[r²SCAN+rVV10] isolated slab with 8 metal-atom layers built from bulk ferroelectric Pca21 ZrO2 in the (010) orientation, polar c direction, relaxed lateral lattice parameters, as-cut area basis, both faces bare (remark: not checked against measurements): CN_eff (cation layer 1 from the surface, two-face average) = 5.4, CN_eff (cation layer 2 from the surface, two-face average) = 6.8, CN_eff (cation layer 3 from the surface, two-face average) = 6.8, CN_eff (cation layer 4 from the surface, two-face average) = 6.8